First-principles data

Sc₂HfO₅ (scandium hafnium oxide) (C2/c), (11-2) surface plane by r2SCAN → surface energy γ 1.32 J m⁻²
Ba₃HfO₅ (barium hafnium oxide) (P4/mmm), (110) surface plane by r2SCAN → surface energy γ 0.82 J m⁻²
(0001) Hg₄Ti₂Te₃S surface (P-3m1) by r2SCAN → surface energy γ 0.04 J m⁻²
Li3MgTaO5 (P-1), (010) surface by PBEsol → surface energy γ 0.83 J m⁻²
Al₂TiO₅ (aluminum titanium oxide) (Cc), (001) surface plane by r2SCAN (remark: may be polar) → surface energy γ 1.68 J m⁻²
Zr₃Ni₆Si₂ (zirconium nickel silicide) (Im-3m), (211) surface plane by r2SCAN → surface energy γ 2.41 J m⁻²
NiGe2 (P4/mbm), (112) surface, no spin by r2SCAN → surface energy γ 0.87 J m⁻²
Li9Ir8Al19 (P-31m), (0001) surface by r2SCAN → surface energy γ 1.34 J m⁻²
(100) TiGeO₄ surface (Cmmm) by r2SCAN → surface energy γ 0.81 J m⁻²
AuAl intermetallic (P2₁3), (100) surface plane by r2SCAN → surface energy γ 0.51 J m⁻²
CuZr2N2S2 (R3m), (0001) surface by r2SCAN → surface energy γ 0.74 J m⁻²
SrCaHf2O6 (P42mc), (110) surface by r²SCAN+rVV10 (remark: perhaps lowered by a distortion) → surface energy γ 2.53 J m⁻²
(001) OsSi₂P₄ surface (Cm) by r2SCAN (remark: may be polar) → surface energy γ 1.44 J m⁻²
ScRhTe (P63mc), (11-23) surface by r2SCAN (remark: may be polar) → surface energy γ 1.15 J m⁻²
Ni₄Rh intermetallic (I4/m), (121) surface plane by r2SCAN → surface energy γ 2.06 J m⁻²
(011) β-NaGaO₂ surface by r²SCAN+rVV10 → surface energy γ 1.37 J m⁻²